{"compound": "RbScVCl6", "space_group": "P-31c", "method": "r2SCAN+U+rVV10", "electron density of states mass [m_e]": 19, "effective density of conduction states at 300 K [per cm³]": 2.1e+21, "distance to the next conduction band of its spin [eV]": 0.00, "distance to the conduction bottom of the other spin [eV]": 0.00, "hole density of states mass [m_e]": 21, "effective density of valence states at 300 K [per cm³]": 2.4e+21}
{"compound": "CsLuGeS3", "space_group": "P21/m", "method": "r2SCAN + spin-orbit coupling", "valence spin splitting [meV]": 0.00, "valence spin splitting coefficient α [eV Å]": 0.00, "conduction spin splitting [meV]": 0.00, "conduction spin splitting coefficient α [eV Å]": 0.00}
{"compound": "Fe6Ga2Al", "space_group": "C2/m", "method": "r2SCAN", "energy of formation [eV/atom]": -0.1}
{"compound": "Cs2NaYbBr6", "space_group": "Fm-3m", "method": "r2SCAN+rVV10", "sizes of spin moments (with spin-orbit coupling, Yb) [μB]": 0.75}
{"compound": "CoNi14Ga", "space_group": "Amm2", "method": "r2SCAN", "states at the Fermi level [per eV per atom]": 1.11}
{"compound": "YAmN2", "space_group": "R-3m", "method": "r2SCAN", "net moment [μB/atom]": 1.5}
{"compound": "Ra2UPuO6", "space_group": "Fm-3m", "method": "HSE06", "calculated band gap [eV]": 2.3}
{"compound": "Cu2MnSnTe2Se2", "space_group": "C2", "method": "r2SCAN+rVV10", "nearest neighbours (Cu–Se) [Å]": 2.41, "nearest neighbours (Mn–Se) [Å]": 2.53, "nearest neighbours (Cu–Te) [Å]": 2.56, "nearest neighbours (Sn–Se) [Å]": 2.60}